First-principles data

AlGaCs2Te4 (space group I-42m), (110) face | HSE06, as a correction to r2SCAN+rVV10 | HSE06 ionization potential: 3.31 eV | HSE06 electron affinity: 1.21 eV
Ru3TiGe2 (space group P-3m1) | revTPSS | net magnetic moment μ: 0.00 μB/atom
GaZn4Li7N6 (space group C222), (311) face | DFT-r2SCAN (remark: may be polar) | surface energy σ: 1.13 J/m2
MnV2O7 (space group Pa-3), element: O, u: Mn 0 | r2SCAN+U with 0 eV on Mn | surface oxygen vacancy formation energy: 0.37 eV
NaIn7Sb7 (space group P-3m1) | r2SCAN+rVV10 | modulus of elasticity in shear: 18 GPa | E: 47 GPa
MoTi15CuBi15O56 (space group P1) | DFT-r2SCAN | ΔHf: -2.37 eV/atom
Ga2BeSiN4 (space group Pc), (110) face | DFT-r2SCAN | surface energy σ: 2.20 J/m2
IrSnGaPdTe2 (space group P21/c) | r2SCAN+rVV10 | average volume per atom: 21.7 A^3/atom